Computed values

Formula  Space group  System  Functional  Remark  Result
MoSi2 (molybdenum disilicide)  I4/mmm  C11b structure, uniaxial tension along [110], all other stress components relaxed  r2SCAN meta-GGA  past the first instability in r2SCAN  shortest Mo-Si distance (among the unstrained crystal's neighbours, at the highest stress) 2.56 Å; longest Mo-Si distance (among the unstrained crystal's neighbours, at the highest stress) 3.05 Å; shortest Si-Si distance (among the unstrained crystal's neighbours, at the highest stress) 2.54 Å; longest Si-Si distance (among the unstrained crystal's neighbours, at the highest stress) 3.07 Å
amorphous In-Ga-Zn-O (In:Ga:Zn = 2:1:3)  -  In atom (bonded to 5 O; to 6 O without the defect; 2.10 Å from the defect) at an O vacancy (charge 0; the missing O was bonded to 2 In and 1 Zn; nearest metals Zn at 1.7 Å, In at 1.9 Å, In at 2.1 Å, In at 3.3 Å and Zn at 3.5 Å)  r2SCAN meta-GGA  such values missed their lab check, which had only other elements; a learned potential made the glass; it may ionize in a larger cell  quadrupole coupling C_Q of ¹¹⁵In 295 MHz; field-gradient asymmetry η 0.57
amorphous In-Ga-Zn-O (In:Ga:Zn = 1:4:1)  -  O atom (bonded to 1 In and 2 Ga; 3.27 Å from the defect) at an O vacancy holding two H (charge +2; as one H on metal and a hydroxyl; the missing O was bonded to 1 In and 2 Ga; nearest metals Ga at 1.6 Å, Ga at 2.0 Å, In at 2.6 Å, Ga at 3.2 Å and Ga at 3.3 Å)  r2SCAN meta-GGA  such values missed their lab check; a learned potential made the glass  quadrupole coupling C_Q of ¹⁷O 4.93 MHz; field-gradient asymmetry η 0.76
the gas-phase dissociative ionization e⁻ + WF3Cl3 → WF2Cl3 + F⁺ + 2 e⁻  -  -  ωB97M-V//ωB97X-D3(BJ)  not checked against measurements  thermochemical threshold energy at 0 K 21.36 eV